DFT results

According to PET-OMat-S (machine-learned potential), the (100) surface of PtPdSi2 in Pmn21 (7.1 Å film) has a γ$_{surf}$ of 1.31 J/m2. Experiment gives W (bcc, Im-3m) a mean surface energy of 2.8 J/m². According to PET-MAD-S 1.6 (machine-learned potential), a (001) slab of W in #223 (3.1 Å film) has a γ$_{surf}$ of 3.62 J/m2. At the PET-OMAD-S (machine-learned potential) level, ordered SrTe$_{0.5}$Se$_{0.5}$ in #123 shows a Debye temperature derived from elastic moduli of 224.8 K. At the GFN1-xTB (tight binding) level, ordered Si$_{0.5}$Ge$_{0.5}$ in #51 shows a B$_{0}$ of 77 GPa. In experiments on bulk In2Ge2O7 (C2/m), the band gap is 4.43 eV. At the r2SCAN meta-GGA level, a (110) slab of thortveitite-type In$_{2}$Ge$_{2}$O$_{7}$ in #12 (15.7 Å film) shows a calculated band gap of 2.37 eV. According to DFT (PBE), a (110) slab of L10 PtCo (9.4 Å film) has a vacuum work function of 4.93 eV. According to AM05, silicon on the indium site in corundum-type In$_{2}$O$_{3}$ in #167 (1 in 12) (remark: doubtful: it includes the strain energy of another functional's geometry) has a substitutional energy of -1.39 eV. According to DFT-LDA, RuMgN$_{2}$ in #160 has an electronic density of states near the Fermi level (within about 0.4 eV) of 0.600 states/eV per atom.